Simulation summary

| compound | system | method | unit cell dimension a [Å] | b-axis lattice constant [Å] | thickness between the outermost atoms [Å] |
|---|---|---|---|---|---|
| Bi2Sb2STe5 | sheet | r2SCAN meta-GGA | 4.278 | 7.439 | 7.477 |